DFT results

Calculations on a Si dangling bond backed by two Si and one Ge near the interface of the HfO2/SiO2 stack on Si0.75Ge0.25(001) strained to Si (0.4 Å into the Si0.75Ge0.25 from interface 1, the upper (001) face of Si0.75Ge0.25 against SiO2, total charge 0, reaction: Si• + H2O → Si-OH + H) with HISS (remark: one path at one site in one model; the released atom ends up bonded, not free; not checked against measurements) yield a ΔETS vs. DB⁰ + H2O(g) of 1.04 eV. With HSE06, we obtain for a Si dangling bond (backed by three Si, a centre of the Pb family) near the interface of SiO2 on strained Si0.75Ge0.25(110), lattice-matched in-plane to Si (0.9 Å into the Si0.75Ge0.25 from interface 1, total charge 0, reaction: Si• + H2O → Si-OH + H) (remark: one path at one site in one model; the bonds that change differ from those named; the released atom ends up bonded, not free; not checked against measurements) a ΔETS vs. DB⁰ + H2O(g) of 0.91 eV and a final-state energy on the reaction path, measured from the unreacted neutral dangling bond and isolated H2O of 0.16 eV. Calculations on the arsenic dangling bond with two Ga back-bond neighbors near the interface between Al2O3 and As-terminated GaAs(001) (0.7 Å into the GaAs from interface 1, the upper As-terminated (001) face of GaAs against Al2O3, total charge 0, reaction: among the atoms of As• + H2O, a step that breaks O-H and forms As-H and Al-O) with HSE06 (remark: one path at one site in one model; a more direct path may be much lower; not checked against measurements) yield a ΔETS vs. DB⁰ + H2O(g) of -0.12 eV. With LC-ωPBE, we obtain for dangling bond on a silicon atom with two nitrogen and one oxygen nearest neighbors, in the vicinity of the Si2N2O/Si(001) interface (3.4 Å into the amorphous Si2N2O from interface 2, total charge 0, reaction: Si• + H2O → Si-OH + H) (remark: one path at one site in one model; the bonds that change differ from those named; the released atom ends up bonded, not free; not checked against measurements) a ΔETS vs. DB⁰ + H2O(g) of 1.75 eV. Calculations on a Si dangling bond back-bonded to three C atoms near the Al2O3/4H-SiC(0001) interface (0.8 Å into the 4H-SiC from interface 1, the Si face, (0001), of 4H-SiC against Al2O3, total charge 0, reaction: Si• + H2O → Si-OH + H) with HISS (remark: one path at one site in one model; an end point may not be fully relaxed; more than one step, with one saddle converged; not checked against measurements) yield a ΔETS vs. DB⁰ + H2O(g) of 0.48 eV. Calculations on a Si dangling bond (backed by three Si) near the interface of HfO2 on Si(001) (0.7 Å into the Si from interface 2, the lower (001) face of Si against HfO2, total charge 0, reaction: Si• + H2O → Si-OH + H) with r2SCAN+rVV10 (remark: one path at one site in one model; the released atom ends up bonded, not free; an end point may not be fully relaxed; more than one step, with one saddle converged; not checked against measurements) yield a ΔETS vs. DB⁰ + H2O(g) of -0.69 eV. Calculations on a Si dangling bond (backed by two Si and one O) near the interface of SiO2 on Si(001) (model 3) (0.7 Å into the Si from interface 2, total charge 0, reaction: Si• + H2O → Si-OH + H) with LC-ωPBE (remark: one path at one site in one model; the released atom ends up bonded, not free; an end point may not be fully relaxed; more than one step, with one saddle converged; not checked against measurements) yield a ΔETS vs. DB⁰ + H2O(g) of 1.16 eV. Calculations on a Ge3≡Ge• dangling bond near the Al2O3/Ge(001) interface (0.6 Å into the Ge from interface 2, the lower (001) face of Ge against Al2O3, total charge 0, reaction: Ge• + H2O → Ge-OH + H) with r2SCAN+rVV10 (remark: one path at one site in one model; the bonds that change differ from those named; the released atom ends up bonded, not free; not checked against measurements) yield a ΔETS vs. DB⁰ + H2O(g) of -0.71 eV. With HSE06, we obtain for a Si dangling bond (backed by two Si and one O) near the interface of Al2O3 on Si(001) (0.6 Å into the Si from interface 2, the lower (001) face of Si against Al2O3, total charge 0, reaction: Si• + H2O → Si-OH + H) (remark: one path at one site in one model; a route with other bond changes is lower; the released atom ends up bonded, not free; an end point may not be fully relaxed; not checked against measurements) a ΔETS vs. DB⁰ + H2O(g) of 0.77 eV. With LC-ωPBE, we obtain for a Ga dangling bond (backed by three N) near the interface of SiO2 on the polar faces of GaN (0.7 Å into the GaN from interface 1, the Ga face, (0001), of GaN against SiO2, total charge 0, reaction: Ga• + H2O → Ga-OH + H) (remark: one path at one site in one model; the dangling bond's spin starts on another atom; the released atom ends up bonded, not free; more than one step, with one saddle converged; not checked against measurements) a ΔETS vs. DB⁰ + H2O(g) of 0.53 eV.